Relaxed structures from a DFT study of these cases:
- methoxo(methyl)bis(methylcyclopentadienyl)hafnium adsorbed on Si(110), with one H on each top Si atom
- the reaction Si-H* + Hf(MeCp)2Me(OMe) → Si-Hf(MeCp)2(OMe)* + CH4 (Hf(MeCp)2Me(OMe) = methoxo(methyl)bis(methylcyclopentadienyl)hafnium) on Si(110), with one H on each top Si atom
- the reaction Si-H* + Hf(MeCp)2Me(OMe) → Si-Me* + HfH(MeCp)2(OMe) (Hf(MeCp)2Me(OMe) = methoxo(methyl)bis(methylcyclopentadienyl)hafnium) on Si(110), with one H on each top Si atom
- the reaction Si-H* + Hf(MeCp)2Me(OMe) → Si-Hf(MeCp)2Me* + MeOH (Hf(MeCp)2Me(OMe) = methoxo(methyl)bis(methylcyclopentadienyl)hafnium) on Si(110), with one H on each top Si atom

They can include metastable forms and reference structures, such as a clean host or a free molecule. Learned potentials proposed many of the starting structures, and made any amorphous part.

A slab (C13H40HfSi60), relaxed in r2SCAN+rVV10 with the first 24 atoms held:
114
Lattice="11.531 0 0 0 10.8715 0 0 0 32.5" pbc="T T F"
H 0 0.874 6
H 3.844 0.874 6
H 7.687 0.874 6
H 1.922 3.203 6
H 5.766 3.203 6
H 9.609 3.203 6
H 0 6.309 6
H 3.844 6.309 6
H 7.687 6.309 6
H 1.922 8.639 6
H 5.766 8.639 6
H 9.609 8.639 6
Si 0 0 7.214
Si 3.844 0 7.214
Si 7.687 0 7.214
Si 1.922 4.077 7.214
Si 5.766 4.077 7.214
Si 9.609 4.077 7.214
Si 0 5.436 7.214
Si 3.844 5.436 7.214
Si 7.687 5.436 7.214
Si 1.922 9.513 7.214
Si 5.766 9.513 7.214
Si 9.609 9.513 7.214
Si 3.842 1.367 9.127
Si 7.694 1.358 9.119
Si 11.525 1.352 9.127
Si 1.912 2.721 9.133
Si 5.772 2.719 9.13
Si 9.611 2.719 9.126
Si 3.841 6.794 9.125
Si 7.695 6.797 9.124
Si 11.525 6.8 9.124
Si 1.919 8.15 9.121
Si 5.768 8.145 9.117
Si 9.609 8.166 9.174
Si 5.771 4.091 11.044
Si 9.614 4.085 11.041
Si 3.84 5.429 11.039
Si 7.701 5.454 11.049
Si 1.919 9.506 11.037
Si 5.772 9.509 11.022
Si 3.846 10.855 11.026
Si 7.7 10.86 11.023
Si 11.519 10.853 11.036
Si 1.906 4.085 11.055
Si 11.514 5.464 11.054
Si 9.607 9.488 11.159
Si 3.848 1.33 12.944
Si 11.523 1.323 12.949
Si 7.692 1.371 12.904
Si 1.924 2.672 12.94
Si 5.759 2.701 12.938
Si 9.622 2.714 12.95
Si 1.923 8.135 12.947
Si 5.767 8.157 12.938
Si 3.85 6.789 12.953
Si 7.706 6.825 12.969
Si 11.498 6.831 12.98
Si 9.59 8.235 13.225
Si 7.695 0.05 14.823
Si 1.956 4.032 14.838
Si 0.065 5.394 14.821
Si 7.676 5.394 14.817
Si 1.905 9.499 14.842
Si 5.782 9.543 14.825
Si 5.766 4.048 14.854
Si 9.633 4.099 14.855
Si 3.856 5.405 14.853
Si 3.83 10.842 14.861
Si 11.501 10.832 14.865
Si 9.538 9.548 15.339
H 0.273 0.955 15.941
H 7.537 1.068 15.909
H 0.192 6.264 16.021
H 7.644 6.27 16.02
H 5.814 8.608 15.993
H 3.825 0.849 16.073
H 1.943 3.193 16.078
H 5.769 3.191 16.082
H 9.615 3.251 16.088
H 3.843 6.257 16.085
H 1.925 8.615 16.053
H 9.714 6.606 16.826
H 10.115 1.231 16.88
H 6.301 0.554 17.551
H 0.364 9.673 17.642
H 7.012 7.064 17.697
C 9.862 0.965 17.89
C 9.936 6.53 17.886
H 5.693 9.798 17.852
H 10.964 6.859 18.04
H 1.192 0.229 18.234
H 7.938 2.031 18.177
H 9.878 5.472 18.163
C 6.398 10.555 18.202
Hf 8.525 9.803 18.337
C 7.586 7.47 18.515
C 0.425 10.365 18.486
C 8.72 1.411 18.585
C 8.988 7.333 18.699
C 10.647 0.159 18.769
H 6.056 10.87 19.195
H 0.765 9.805 19.358
C 7.064 8.203 19.603
H 6.029 8.464 19.75
C 8.762 0.867 19.887
C 9.326 8.039 19.872
C 9.961 0.123 20.002
H 10.324 8.115 20.279
C 8.136 8.578 20.436
H 8.019 1.003 20.658
H 10.294 10.465 20.881
H 8.063 9.154 21.346

A slab (C13H40HfSi60), relaxed in r2SCAN+rVV10 with the first 24 atoms held:
114
Lattice="11.531 0 0 0 10.8715 0 0 0 32.5" pbc="T T F"
H 0 0.874 6
H 3.844 0.874 6
H 7.687 0.874 6
H 1.922 3.203 6
H 5.766 3.203 6
H 9.609 3.203 6
H 0 6.31 6
H 3.844 6.31 6
H 7.687 6.31 6
H 1.922 8.639 6
H 5.766 8.639 6
H 9.609 8.639 6
Si 0 0 7.214
Si 3.844 0 7.214
Si 7.687 0 7.214
Si 1.922 4.077 7.214
Si 5.766 4.077 7.214
Si 9.609 4.077 7.214
Si 0 5.436 7.214
Si 3.844 5.436 7.214
Si 7.687 5.436 7.214
Si 1.922 9.513 7.214
Si 5.766 9.513 7.214
Si 9.609 9.513 7.214
Si 3.843 1.368 9.125
Si 7.694 1.354 9.13
Si 11.524 1.356 9.121
Si 1.914 2.72 9.13
Si 5.774 2.719 9.132
Si 9.608 2.719 9.127
Si 3.844 6.794 9.126
Si 7.695 6.799 9.123
Si 11.523 6.8 9.125
Si 1.92 8.148 9.12
Si 5.769 8.148 9.116
Si 9.608 8.167 9.171
Si 1.909 4.087 11.048
Si 5.778 4.086 11.05
Si 9.607 4.081 11.045
Si 3.844 5.427 11.04
Si 7.701 5.456 11.048
Si 11.515 5.455 11.05
Si 1.919 9.512 11.029
Si 5.771 9.513 11.019
Si 3.846 10.862 11.027
Si 7.699 10.865 11.048
Si 11.519 10.859 11.026
Si 9.608 9.491 11.152
Si 11.52 1.341 12.928
Si 3.847 1.35 12.939
Si 1.92 2.689 12.94
Si 3.848 6.792 12.949
Si 1.923 8.141 12.936
Si 5.767 8.153 12.925
Si 7.691 1.345 12.965
Si 5.769 2.703 12.953
Si 9.607 2.714 12.959
Si 7.708 6.825 12.966
Si 11.507 6.822 12.972
Si 9.606 8.222 13.199
Si 1.945 4.045 14.846
Si 0.043 5.397 14.825
Si 7.666 5.415 14.832
Si 1.913 9.529 14.816
Si 5.767 9.52 14.818
Si 3.843 10.857 14.844
Si 11.506 10.857 14.836
Si 5.758 4.064 14.861
Si 9.614 4.099 14.866
Si 3.845 5.417 14.856
Si 7.7 10.866 14.891
Si 9.602 9.511 15.3
H 0.209 0.996 15.911
H 7.514 0.957 16.025
H 0.128 6.272 16.029
H 7.618 6.314 16.021
H 1.94 8.64 16.021
H 5.706 8.574 15.967
H 3.84 0.848 16.069
H 1.94 3.198 16.081
H 5.76 3.211 16.091
H 9.605 3.249 16.098
H 3.829 6.273 16.085
H 9.818 6.481 16.903
H 10.007 1.183 17.008
H 1.014 10.155 17.543
H 0.85 7.773 17.622
H 6.562 10.299 17.727
C 9.639 6.835 17.904
H 6.386 8.556 17.948
C 9.9 0.745 17.985
H 1.284 0.916 18.113
H 7.445 6.583 18.123
Hf 9.153 9.246 18.252
C 6.919 9.439 18.302
C 0.847 10.825 18.387
H 7.784 1.203 18.47
H 0.99 6.337 18.618
C 8.389 6.872 18.554
C 0.579 7.35 18.591
C 10.933 0.112 18.74
C 8.73 0.784 18.773
C 10.632 7.316 18.806
H 1.402 10.431 19.239
H 6.601 9.607 19.338
H 1.074 7.933 19.368
C 8.582 7.396 19.849
C 9.006 0.147 20.001
C 9.964 7.645 20.008
C 10.367 10.628 19.982
H 7.813 7.573 20.585
H 10.905 10.158 20.789
H 8.311 10.867 20.812
H 10.441 8.008 20.905

A slab (CH26Si60), relaxed in r2SCAN+rVV10 with the first 24 atoms held:
87
Lattice="11.531 0 0 0 10.8715 0 0 0 32.5" pbc="T T F"
H 0 0.874 6
H 3.844 0.874 6
H 7.687 0.874 6
H 1.922 3.203 6
H 5.766 3.203 6
H 9.609 3.203 6
H 0 6.309 6
H 3.844 6.309 6
H 7.687 6.309 6
H 1.922 8.639 6
H 5.766 8.639 6
H 9.609 8.639 6
Si 0 0 7.214
Si 3.844 0 7.214
Si 7.687 0 7.214
Si 1.922 4.077 7.214
Si 5.766 4.077 7.214
Si 9.609 4.077 7.214
Si 0 5.436 7.214
Si 3.844 5.436 7.214
Si 7.687 5.436 7.214
Si 1.922 9.513 7.214
Si 5.766 9.513 7.214
Si 9.609 9.513 7.214
Si 3.843 1.359 9.128
Si 7.689 1.358 9.127
Si 11.53 1.357 9.128
Si 1.921 2.717 9.128
Si 5.766 2.718 9.128
Si 9.609 2.719 9.128
Si 3.844 6.798 9.125
Si 7.689 6.796 9.129
Si 11.53 6.796 9.129
Si 1.92 8.153 9.127
Si 5.767 8.152 9.127
Si 9.609 8.156 9.137
Si 1.922 4.083 11.042
Si 5.763 4.084 11.041
Si 9.61 4.083 11.044
Si 3.843 5.442 11.044
Si 1.92 9.508 11.047
Si 5.768 9.508 11.046
Si 3.844 10.862 11.041
Si 7.689 10.867 11.044
Si 11.529 10.866 11.044
Si -0.001 5.443 11.051
Si 7.688 5.441 11.051
Si 9.609 9.505 11.07
Si 7.684 1.37 12.947
Si 1.929 2.71 12.948
Si 5.757 2.714 12.949
Si 3.844 1.347 12.956
Si 0.002 1.365 12.951
Si 9.61 2.721 12.957
Si 3.844 6.795 12.968
Si 7.69 6.795 12.979
Si 11.528 6.796 12.979
Si 1.92 8.154 12.971
Si 5.767 8.154 12.971
Si 9.607 8.163 13.016
Si 7.69 0.019 14.857
Si 11.526 0.01 14.861
Si 1.934 4.06 14.864
Si 5.757 4.063 14.866
Si 9.61 4.073 14.877
Si 0.015 5.397 14.869
Si 3.844 5.418 14.871
Si 7.677 5.4 14.871
Si 1.914 9.531 14.875
Si 5.775 9.534 14.873
Si 9.604 9.542 14.937
Si 3.844 10.863 14.876
H 0.016 0.888 16.074
H 3.844 0.873 16.084
H 7.667 0.897 16.07
H 1.937 3.186 16.077
H 5.752 3.188 16.078
H 9.61 3.193 16.085
H 0.055 6.239 16.102
H 7.646 6.245 16.102
H 3.842 6.282 16.091
H 1.906 8.659 16.09
H 5.786 8.662 16.089
C 9.582 8.629 16.589
H 10.399 7.912 16.67
H 8.64 8.099 16.734
H 9.689 9.364 17.391

A molecule (C13H18HfO), relaxed in r2SCAN+rVV10:
33
C13H18HfO
H 0.385 1.733 -1.234
Hf 0.242 0.402 0.012
C -1.896 0.189 1.285
C -2.129 1.214 0.341
C -3.08 1.175 -0.81
C -1.272 2.295 0.675
C -0.526 1.939 1.821
C -0.897 0.624 2.192
H -2.377 -0.779 1.289
H -2.579 1.429 -1.747
H -3.893 1.891 -0.667
H -3.522 0.186 -0.921
H -1.211 3.231 0.144
H 0.209 2.556 2.314
H -0.513 0.064 3.031
C 2.023 -0.85 1.188
C 2.268 -1.104 -0.189
C 2.147 -2.421 -0.878
C 2.623 0.123 -0.781
C 2.66 1.124 0.23
C 2.315 0.518 1.448
H 1.743 -1.592 1.922
H 1.431 -3.069 -0.372
H 3.111 -2.937 -0.893
H 1.816 -2.296 -1.909
H 2.819 0.282 -1.83
H 2.891 2.166 0.075
H 2.241 1.006 2.407
C -1.436 -1.848 -1.642
O -0.5 -0.959 -1.133
H -1.827 -1.485 -2.599
H -2.284 -1.977 -0.957
H -0.986 -2.833 -1.812

A slab (CH26Si60), relaxed in r2SCAN+rVV10 with the first 24 atoms held:
87
Lattice="11.531 0 0 0 10.8715 0 0 0 32.5" pbc="T T F"
H 0 0.874 6
H 3.844 0.874 6
H 7.687 0.874 6
H 1.922 3.203 6
H 5.766 3.203 6
H 9.609 3.203 6
H 0 6.31 6
H 3.844 6.31 6
H 7.687 6.31 6
H 1.922 8.639 6
H 5.766 8.639 6
H 9.609 8.639 6
Si 0 0 7.214
Si 3.844 0 7.214
Si 7.687 0 7.214
Si 1.922 4.077 7.214
Si 5.766 4.077 7.214
Si 9.609 4.077 7.214
Si 0 5.436 7.214
Si 3.844 5.436 7.214
Si 7.687 5.436 7.214
Si 1.922 9.513 7.214
Si 5.766 9.513 7.214
Si 9.609 9.513 7.214
Si 3.844 1.359 9.128
Si 7.689 1.358 9.128
Si 11.53 1.358 9.128
Si 1.921 2.718 9.128
Si 5.767 2.718 9.128
Si 9.609 2.719 9.128
Si 3.844 6.798 9.126
Si 7.689 6.796 9.129
Si 11.53 6.796 9.129
Si 1.92 8.153 9.127
Si 5.767 8.153 9.127
Si 9.609 8.156 9.137
Si 1.923 4.084 11.042
Si 5.764 4.084 11.042
Si 9.609 4.084 11.044
Si 3.843 5.442 11.044
Si 1.919 9.508 11.047
Si 5.768 9.508 11.047
Si 3.844 10.862 11.041
Si 7.689 10.867 11.044
Si 11.529 10.867 11.044
Si -0.001 5.442 11.051
Si 7.688 5.442 11.052
Si 9.609 9.505 11.07
Si 0.003 1.368 12.949
Si 7.684 1.368 12.949
Si 1.929 2.712 12.948
Si 5.757 2.712 12.949
Si 3.843 1.347 12.956
Si 9.609 2.721 12.956
Si 3.843 6.796 12.969
Si 7.69 6.796 12.979
Si 11.528 6.796 12.979
Si 1.92 8.154 12.971
Si 5.767 8.154 12.971
Si 9.609 8.163 13.017
Si 7.69 0.015 14.859
Si 11.527 0.015 14.859
Si 1.932 4.061 14.864
Si 5.754 4.061 14.864
Si 9.609 4.073 14.877
Si 0.012 5.398 14.87
Si 3.843 5.417 14.871
Si 7.674 5.398 14.87
Si 1.913 9.533 14.874
Si 5.774 9.533 14.874
Si 9.609 9.543 14.937
Si 3.843 10.863 14.876
H 0.018 0.893 16.071
H 3.843 0.873 16.083
H 7.668 0.893 16.071
H 1.936 3.186 16.077
H 5.751 3.187 16.077
H 9.609 3.192 16.085
H 0.048 6.241 16.102
H 7.638 6.242 16.102
H 3.844 6.282 16.091
H 1.903 8.661 16.09
H 5.783 8.661 16.09
C 9.61 8.631 16.59
H 8.726 8.003 16.702
H 10.496 8.006 16.702
H 9.609 9.373 17.392
